Calculated properties

Q: What does PBE give for the neutral copper interstitial in NbTaLiNaO6 (C2) (supercell size: 30 atoms)?
A: The net spin moment of the cell is 0.999 μB and the largest spin moment on one atom is 0.270 μB.

Q: What does PBE+D3(BJ) give for iodine at the selenium position (site 1 of 3) in Ga4Se3S (P3m1) (site fraction 1/12) (remark: doubtful: the moment doesn't fit the electron count, so bands are partly filled on this k-mesh)?
A: The net spin moment of the cell is 0.688 μB and the largest spin moment on one atom is 0.034 μB.

Q: What does PBE give for a neutral aluminum vacancy in cubic AlN (F-43m) (supercell size: 54 atoms)?
A: The net spin moment of the cell is 3 μB.

Task: estimate the PBEsol result for bismuth at the germanium position in GeSiO4 (Cmmm) (site fraction 1/4) (remark: doubtful).
Answer: net spin moment of the cell 0.373 μB and largest spin moment on one atom 0.095 μB

Q: What does vdW-DF-C09 give for a neutral Si vacancy (site 4 of 4) in PbSi4C5 (R3m) (30-atom cell) (remark: doubtful: the moment doesn't fit the electron count, so bands are partly filled on this k-mesh)?
A: The net spin moment of the cell is 1.71 μB and the largest spin moment on one atom is 0.370 μB.

Task: estimate the PBEsol result for a neutral germanium vacancy in GeSi2N4 (I-42d) (supercell size: 28 atoms).
Answer: net spin moment of the cell 4 μB and largest spin moment on one atom 0.430 μB

Task: estimate the r²SCAN+D3(BJ)-ATM result for a neutral titanium vacancy in TiO2 (P3121) (supercell size: 27 atoms).
Answer: net spin moment of the cell 2 μB and largest spin moment on one atom 0.339 μB

Q: What does BLYP give for a neutral Al vacancy (site 2 of 3) in Al5BN6 (R3) (48-atom cell)?
A: The net spin moment of the cell is 3 μB and the largest spin moment on one atom is 0.643 μB.